Computed values

formula & space group & theory & result & lab value \\
\hline
Cr$_{5}$B$_{6}$ & Cmmm & DFT (r2SCAN) & crystal density 6.04 g/cm^3; energy above the convex hull of competing phases 13 meV per atom; E$_{coh}$ per atom 5.35 eV per atom; N(E$_{F}$) 0.48 per eV per atom & - \\
ScAgSe$_{2}$ & P-3m1 & DFT (r2SCAN) & crystal density 5.91 g/cm^3; energy above the convex hull of competing phases -1 meV per atom; E$_{coh}$ per atom 4.27 eV per atom & ScAgSe2 (orthorhombic, AgErSe2 type, P212121): density 5.33 g/cm³ (X-ray density) \\
BeCaSe$_{2}$ & I-42d & DFT (r2SCAN) & crystal density 3.88 g/cm^3; energy above the convex hull of competing phases 193 meV per atom; E$_{coh}$ per atom 4.17 eV per atom & - \\
Bi$_{3}$TeSe$_{6}$ & P2$_{1}$/m & r2SCAN+rVV10 & crystal density 6.72 g/cm^3; energy above the convex hull of competing phases 69 meV per atom; E$_{coh}$ per atom 2.90 eV per atom; N(E$_{F}$) 0.05 per eV per atom & - \\
FeMgP & P4/nmm & DFT (r2SCAN) & crystal density 4.19 g/cm^3; energy above the convex hull of competing phases 46 meV per atom; E$_{coh}$ per atom 3.79 eV per atom; N(E$_{F}$) 0.03 per eV per atom & - \\
Ir$_{7}$Fe & Fm-3m & DFT (r2SCAN) & crystal density 20.73 g/cm^3; energy above the convex hull of competing phases -16 meV per atom; E$_{coh}$ per atom 6.86 eV per atom; N(E$_{F}$) 0.61 per eV per atom & - \\
CdIn4P4Se & R3m & r2SCAN+rVV10 & crystal density 4.94 g/cm^3; energy above the convex hull of competing phases 11 meV per atom; E$_{coh}$ per atom 3.30 eV per atom & - \\
Sn$_{7}$Ir$_{3}$ & Im-3m & DFT (r2SCAN) & crystal density 11.16 g/cm^3; energy above the convex hull of competing phases 23 meV per atom; E$_{coh}$ per atom 4.67 eV per atom; N(E$_{F}$) 0.09 per eV per atom & - \\
Cs2NiO2 & I4/mmm & r2SCAN+U & crystal density 4.50 g/cm^3; energy above the convex hull of competing phases -33 meV per atom & - \\
Ta4MoFe & P-3m1 & DFT (r2SCAN) & crystal density 14.66 g/cm^3; energy above the convex hull of competing phases 174 meV per atom; E$_{coh}$ per atom 6.96 eV per atom; N(E$_{F}$) 0.93 per eV per atom & - \\
AuCa$_{3}$ & Pnma & DFT (r2SCAN) & crystal density 4.00 g/cm^3; energy above the convex hull of competing phases 1 meV per atom; E$_{coh}$ per atom 2.92 eV per atom; N(E$_{F}$) 0.87 per eV per atom & - \\
Cr$_{2}$LaCaO$_{6}$ & Pmn2$_{1}$ & r2SCAN+U & crystal density 5.64 g/cm^3; energy above the convex hull of competing phases 23 meV per atom & - \\
Al$_{2}$Zn$_{2}$Ti$_{3}$ & I4/mmm & DFT (r2SCAN) & crystal density 5.00 g/cm^3; energy above the convex hull of competing phases 23 meV per atom; E$_{coh}$ per atom 3.81 eV per atom; N(E$_{F}$) 0.42 per eV per atom & - \\
AgAsSe & Pnma & r2SCAN+rVV10 & crystal density 5.78 g/cm^3; energy above the convex hull of competing phases 48 meV per atom; E$_{coh}$ per atom 3.04 eV per atom; N(E$_{F}$) 0.08 per eV per atom & - \\
Al$_{6}$CoGe$_{2}$ & P-62m & OFR2 & crystal density 4.31 g/cm^3; N(E$_{F}$) 0.18 per eV per atom & - \\
Sc2ZnSi2 & C2/m & DFT (r2SCAN) & crystal density 4.10 g/cm^3; energy above the convex hull of competing phases 40 meV per atom; E$_{coh}$ per atom 4.43 eV per atom; N(E$_{F}$) 0.50 per eV per atom & - \\
Dy2SnS5 & Pbam, No. 55 & r2SCANh & crystal density 6.07 g/cm^3; energy above the convex hull of competing phases 20 meV per atom & - \\
Ga$_{3}$Sc$_{4}$Ge & Imm2 & DFT (r2SCAN) & crystal density 4.88 g/cm^3; energy above the convex hull of competing phases 7 meV per atom; E$_{coh}$ per atom 4.31 eV per atom; N(E$_{F}$) 0.79 per eV per atom & - \\
PdTi$_{2}$C & P6$_{3}$/mmc & DFT (r2SCAN) & crystal density 6.80 g/cm^3; energy above the convex hull of competing phases 46 meV per atom; E$_{coh}$ per atom 6.03 eV per atom; N(E$_{F}$) 0.84 per eV per atom & - \\
Fe$_{3}$B$_{2}$ & Cmmm & DFT (r2SCAN) & crystal density 7.00 g/cm^3; energy above the convex hull of competing phases 31 meV per atom; E$_{coh}$ per atom 5.49 eV per atom; N(E$_{F}$) 0.41 per eV per atom & - \\
Rh$_{2}$HoP$_{2}$ & P4/nmm & DFT (r2SCAN) & crystal density 9.13 g/cm^3; energy above the convex hull of competing phases 67 meV per atom; N(E$_{F}$) 0.43 per eV per atom & - \\
Sc$_{2}$SbTe & R-3m & r2SCAN+rVV10 & crystal density 5.59 g/cm^3; energy above the convex hull of competing phases 34 meV per atom; E$_{coh}$ per atom 4.68 eV per atom; N(E$_{F}$) 0.52 per eV per atom & - \\
BaCaGa4O8 & Imm2 & DFT (r2SCAN) & crystal density 4.96 g/cm^3; energy above the convex hull of competing phases -8 meV per atom; E$_{coh}$ per atom 5.16 eV per atom & - \\
sudovikovite (PtSe$_{2}$) & - & optB86b-vdW & crystal density 9.49 g/cm^3; energy above the convex hull of competing phases -91 meV per atom; N(E$_{F}$) 0.26 per eV per atom & density 9.53 g/cm³ \\
VO2(M1) & P21/c & DFT (r2SCAN) & crystal density 4.72 g/cm^3; energy above the convex hull of competing phases 15 meV per atom; E$_{coh}$ per atom 6.07 eV per atom & density 4.65 g/cm³ (specific gravity), cohesive energy 5.96 eV per atom (heats of formation) \\
Ni$_{2}$ScSi$_{3}$ & I4/mmm & DFT (r2SCAN) & crystal density 4.87 g/cm^3; energy above the convex hull of competing phases 12 meV per atom; E$_{coh}$ per atom 5.23 eV per atom; N(E$_{F}$) 0.37 per eV per atom & - \\
wurtz-stannite ZnCu$_{2}$SiS$_{4}$ & - & r2SCAN+rVV10 & crystal density 4.09 g/cm^3; energy above the convex hull of competing phases -16 meV per atom; E$_{coh}$ per atom 4.06 eV per atom & density 3.94 g/cm³ (orthorhombic) \\
Cd$_{3}$SeS$_{2}$ & Cmc2$_{1}$ & r2SCAN+rVV10 & crystal density 5.09 g/cm^3; energy above the convex hull of competing phases 2 meV per atom; E$_{coh}$ per atom 2.91 eV per atom & - \\
Ba$_{3}$As$_{2}$O$_{8}$ & R-3m & r2SCAN+rVV10 & crystal density 5.67 g/cm^3; energy above the convex hull of competing phases -184 meV per atom; E$_{coh}$ per atom 5.33 eV per atom & density 5.612 g/cm³ (trigonal) \\
ZnOs$_{2}$Ti$_{3}$ & P-3m1 & DFT (r2SCAN) & crystal density 11.03 g/cm^3; energy above the convex hull of competing phases 18 meV per atom; E$_{coh}$ per atom 5.90 eV per atom; N(E$_{F}$) 0.41 per eV per atom & - \\
Ir$_{2}$Sr$_{3}$O$_{7}$ & P2/c & DFT (r2SCAN) & crystal density 7.94 g/cm^3; energy above the convex hull of competing phases 31 meV per atom; E$_{coh}$ per atom 5.32 eV per atom & - \\
GaCo$_{3}$Gd$_{3}$ & Cmcm & DFT (r2SCAN) & crystal density 8.64 g/cm^3; energy above the convex hull of competing phases 52 meV per atom; E$_{coh}$ per atom 4.37 eV per atom; N(E$_{F}$) 0.67 per eV per atom & - \\